First-principles data

- Ga2TeSeS [Cc]: r2SCAN+rVV10 highest phonon frequency 357 cm-1, highest longitudinal phonon frequency at gamma 357 cm-1, mean phonon frequency 169 cm-1, Debye temperature of the mean phonon frequency 324 K, widest phonon gap 21 cm-1, zero point energy 31.4 meV/atom
- orthorhombic ordered Zr0.5Ti0.5O2 [P2_12_12, #18]: r2SCAN highest polar longitudinal frequency 806 cm-1
- cubic Mg2Ge, Mg 2p core-level photoemission, reference: magnesium, in space group 194: r2SCAN binding energy from the valence band top 50.08 eV, binding energy shift 0.58 eV, initial state part of the shift -0.02 eV, screening part of the shift 0.60 eV
- monoclinic AsS2 [P2_1, #4]: r2SCAN+rVV10 and r2SCAN elastic constant (C44) 11.8 GPa, elastic constant (C55) 17.7 GPa, elastic constant (C66) 7.1 GPa, elastic constant (C15) -4.0 GPa, elastic constant (C25) -1.0 GPa, elastic constant (C35) 7.2 GPa
- TaMnCoAl [F-43m]: r2SCAN rms displacement along one axis at 298 K (Ta) 0.049 Å, rms displacement along one axis at 298 K (Mn) 0.052 Å, rms displacement along one axis at 298 K (Co) 0.055 Å, rms displacement along one axis at 298 K (Al) 0.061 Å
- orthorhombic ordered Sn0.5Ge0.5S [Pmc2_1, #26]: r2SCAN + SOC (remark: The undoped crystal's own electrons and holes change the coefficient by 10 μV/K or more up to 10¹⁸ per cm³ at 900 K, and the second set's often at heavier doping and lower temperature too. Those values hang on the gap, and on giving electrons and holes the same relaxation time. r2SCAN usually makes a gap too narrow. HSE06 gives these bands a gap of 1.28 eV) undoped conductivity over relaxation time (a, 600 K) 0.00017 ×10¹⁸ per Ω m s, undoped conductivity over relaxation time (a, 900 K) 0.010 ×10¹⁸ per Ω m s, undoped conductivity over relaxation time (b, 600 K) 0.00018 ×10¹⁸ per Ω m s, undoped conductivity over relaxation time (b, 900 K) 0.011 ×10¹⁸ per Ω m s, undoped conductivity over relaxation time (c, 600 K) 0.00017 ×10¹⁸ per Ω m s, undoped conductivity over relaxation time (c, 900 K) 0.013 ×10¹⁸ per Ω m s
- rhombohedral TlSbTe2 [R-3m, #166]: r2SCAN+rVV10 energy of formation -0.24 eV/atom
- tetragonal AgCuZnSnSe4 [I-4, #82]: r2SCAN+rVV10 rms displacement at 298 K (Ag, c) 0.174 Å, rms displacement at 298 K (Ag, perpendicular to c) 0.167 Å, rms displacement at 298 K (Cu, c) 0.144 Å, rms displacement at 298 K (Cu, perpendicular to c) 0.147 Å, rms displacement at 298 K (Zn, c) 0.120 Å, rms displacement at 298 K (Zn, perpendicular to c) 0.130 Å
- monoclinic BaAs2O6 [C2/c, #15], conduction electrons: HSE06 + SOC Seebeck coefficient at 300 K (doping 1e+18 per cm³) -404 μV/K, Seebeck coefficient at 300 K (doping 1e+19 per cm³) -213 μV/K, Seebeck coefficient at 300 K (doping 1e+20 per cm³) -69 μV/K
- rhombohedral Sn2P2S6 [R-3, #148]: r2SCAN+rVV10 and r2SCAN strongest infrared line 554 cm-1, strongest infrared line's intensity 3046 km/mol, total infrared intensity 5246 km/mol, highest polar longitudinal frequency 588 cm-1
- clinopyroxene CaFeGe2O6: r2SCAN+U (remark: has imaginary modes) most imaginary phonon frequency -189 cm-1, highest phonon frequency 886 cm-1, highest longitudinal phonon frequency at gamma 865 cm-1
- tetragonal Cu2HgSiS4 [I-42m, #121]: r2SCAN + SOC (remark: The undoped crystal's own electrons and holes change the coefficient by 10 μV/K or more up to 10¹⁸ per cm³ at 600 K and up to 10¹⁹ at 900 K, and the second set's often at heavier doping and lower temperature too. Those values, of which some even have their sign reversed, hang on the gap, and on giving electrons and holes the same relaxation time. r2SCAN usually makes a gap too narrow. HSE06 gives these bands a gap of 1.56 eV) undoped carriers of each sign (600 K) 7.2e+16 per cm³, undoped carriers of each sign (900 K) 1.5e+18 per cm³
- Mg2GeSiN4 [Pmn21]: r2SCAN (remark: without LO-TO splitting) top optical phonon 875 cm-1
- triclinic Na2Pd(SeO4)2 [P-1, #2]: r2SCAN strongest infrared line 738 cm-1, strongest infrared line's intensity 1089 km/mol, total infrared intensity 4470 km/mol, highest polar longitudinal frequency 969 cm-1
- ZnGeN2 [P21/c], holes: r2SCAN + SOC highest power factor over relaxation time (300 K) 11 ×10¹⁰ W/(m K² s), highest power factor over relaxation time (600 K) 29 ×10¹⁰ W/(m K² s), highest power factor over relaxation time (900 K) 43 ×10¹⁰ W/(m K² s)
- rhombohedral ordered CdTe0.5Se0.5 [R3m, #160]: r2SCAN+rVV10 and r2SCAN largest shear thickness coupling k2 1.0 %, largest clamped film e31f 0.16 C/m², largest harvesting figure 0.3 GPa
- trigonal ZrCu2P2 [P-3m1, #164]: r2SCAN rms displacement along one axis at 0 K (Zr) 0.037 Å, rms displacement along one axis at 0 K (Cu) 0.046 Å, rms displacement along one axis at 0 K (P) 0.045 Å
- orthorhombic CaCoSnO4 [Imma, #74]: r2SCAN+U and HSE06 electronic permittivity 3.52, ionic permittivity 6.06, refractive index 1.88, birefringence 0.071, reflectance below the gap 0.093, electronic polarisability 10.1 Å³ per formula unit
- triclinic ZnAl2Se3S [P1, #1]: r2SCAN (remark: signs depend on the cell's orientation) second-harmonic coefficient (d11) -0.23 pm/V, second-harmonic coefficient (d16) 0.21 pm/V, second-harmonic coefficient (d13) 0.17 pm/V, second-harmonic coefficient (d12) -0.12 pm/V
- tetragonal Cs2NiO2 [I4/mmm, #139]: r2SCAN+U+rVV10 highest phonon frequency 886 cm-1, highest longitudinal phonon frequency at gamma 886 cm-1, mean phonon frequency 199 cm-1, Debye temperature of the mean phonon frequency 383 K, widest phonon gap 453 cm-1, zero point energy 37.1 meV/atom
- orthorhombic SrBi2Ta2O9 [Cmc2_1, #36]: r2SCAN+rVV10 and r2SCAN elastic constant (C11) 104 GPa, elastic constant (C12) 1.2 GPa, elastic constant (C13) 11.7 GPa, elastic constant (C22) 177 GPa, elastic constant (C23) 73.4 GPa, elastic constant (C33) 173 GPa
- orthorhombic ZnNiTiO4 [Imma, #74]: r2SCAN+U and HSE06 electronic permittivity 4.58, ionic permittivity 34.5, refractive index 2.14, birefringence 0.152, reflectance below the gap 0.132, electronic polarisability 9.64 Å³ per formula unit
- Li2Co(SO4)2 [P21/c]: r2SCAN+U mean on site force constant (Li) 68 N/m, mean on site force constant (Co) 156 N/m, mean on site force constant (S) 1260 N/m, mean on site force constant (O) 373 N/m
- phenacite-type Zn2GeO4, hole-type charge carriers: HSE06 + SOC Seebeck coefficient at 300 K (doping 1e+18 per cm³) 768 μV/K, Seebeck coefficient at 300 K (doping 1e+19 per cm³) 570 μV/K, Seebeck coefficient at 300 K (doping 1e+20 per cm³) 371 μV/K, Seebeck coefficient at 300 K (doping 1e+21 per cm³) 171 μV/K